{"formula": "PbHo2O2", "sg": "I4/mmm, tetragonal", "xc": "HSE06", "mean atomic volume [Å³/atom]": 20.3}
{"formula": "Cs2Li2SiO4", "sg": "P-1, triclinic", "xc": "r²SCAN", "mean atomic volume [Å³/atom]": 16.0}